monoclinic hafnia [P21/c], rhodium substitutional on hafnium, M_tot = 1 μ_B at q = -2, M_tot = 0 μ_B at q = -3, metastable state at q = -2 | HISS | total mass-weighted distortion ΔQ (-2/-3): 2.74 amu^½ Å | largest atomic displacement between the -2 and -3 charge states: 0.20 Å
zinc-blende SiGe, platinum substitutional on silicon, atomically ordered alloy, net magnetization 2 μB/cell (q = 0), 1 μB/cell (q = -1) | hybrid DFT (HSE06) (remark: the same atoms are lower as another defect; the spin is unsure) | total mass-weighted distortion ΔQ (0/-1): 3.48 amu^½ Å | largest atomic displacement between the 0 and -1 charge states: 0.16 Å
wurtzite GaN [P63mc], Si on N's site, net spin 0 μB at charge +3 and 1 μB at charge +2 | DFT (r2SCAN) (remark: it has rearranged away from the named sites; one charge is never the lowest (negative U); the same atoms are lower as another defect) | total mass-weighted distortion ΔQ (+3/+2): 2.82 amu^½ Å | largest atomic displacement between the +3 and +2 charge states: 0.19 Å
IGZO [P2/m], oxygen–indium divacancy, In and O sites in an ordered cation arrangement, the In site with 6 O neighbours (mean distance 2.19 Å), the O site with 3 In + 1 Zn (mean distance 2.12 Å), net moment of 1 μB in charge state 0 and 0 μB in charge state -1 | HISS | total mass-weighted distortion ΔQ (0/-1): 3.13 amu^½ Å | largest atomic displacement between the 0 and -1 charge states: 0.20 Å
α-quartz SiO2 [P3221], interstitial O, net spin 0 μB at charge 0 and 1 μB at charge -1 | HISS | total mass-weighted distortion ΔQ (0/-1): 5.86 amu^½ Å | largest atomic displacement between the 0 and -1 charge states: 0.62 Å
interstitial H at the interfaces of SiO2 with both polar surfaces of 4H-SiC, 4.6 Å into the 4H-SiC from interface 1, the Si face, (0001), of 4H-SiC against SiO2, bonded to 1 C + 1 Si at charge +1, bonded to 3 Si at charge -1 | hybrid DFT (HSE06) (remark: one site in one model; its depth differs with its charge; this method missed its lab check; includes rebonding) | mass-weighted distortion ΔQ (+1/-1): 3.9 amu^½ Å
diamond-cubic Ge [Fd-3m], Mn on Ge's site, net spin 4 μB at charge -1 and 5 μB at charge -2 | DD-r2SCAN | total mass-weighted distortion ΔQ (-1/-2): 1.94 amu^½ Å | largest atomic displacement between the -1 and -2 charge states: 0.07 Å
an O vacancy near the interface of amorphous HfO2 on amorphous InGaZnO4, 5.1 Å into the amorphous InGaZnO4 from interface 1, at a site bonded to 2 Ga + 1 In + 1 Zn | hybrid DFT (HSE06) (remark: one site in one model; one charge is only metastable; the glass itself may hold the carrier; the defect moves or rebonds away from this site; not converged with the cell's size; a lower structure may be missing; this method missed its lab check; includes rebonding) | mass-weighted distortion ΔQ (+2/0): 25.1 amu^½ Å
oxygen vacancy near the interface of silicon (111) with SiO2, a-SiO2 side, 3.8 Å from interface 2, site with 2 Si nearest neighbors | hybrid DFT (HSE06) (remark: one site in one model; one charge is only metastable; this method missed its lab check; includes rebonding) | mass-weighted distortion ΔQ (+2/0): 16.4 amu^½ Å
diamond cubic silicon, titanium in an interstitial position, net magnetization 2 μB (q = +2), 3 μB (q = +1) | DD-r2SCAN (remark: this level is far from its measurements) | total mass-weighted distortion ΔQ (+2/+1): 0.82 amu^½ Å | largest atomic displacement between the +2 and +1 charge states: 0.06 Å
2H-aluminum nitride, aluminum vacancy paired with a beryllium substitutional on aluminum, net magnetization 2 μB (q = +2), 1 μB (q = +1) | DFT (r2SCAN) (remark: the same atoms are lower as another defect) | total mass-weighted distortion ΔQ (+2/+1): 1.04 amu^½ Å | largest atomic displacement between the +2 and +1 charge states: 0.11 Å
H_i near the HfO2/SiO2/Si0.75Ge0.25(001) interface (Si0.75Ge0.25 strained to Si), interface 4: Si0.75Ge0.25(001)/SiO2, lower Si0.75Ge0.25 face, 0.4 Å into Si0.75Ge0.25, coordination: 2 Si (q = +1), 1 Si (q = -1) | hybrid DFT (HSE06) (remark: one site in one model; one charge is only metastable; its depth differs with its charge; this method missed its lab check; includes rebonding) | mass-weighted distortion ΔQ (0/-1): 28.4 amu^½ Å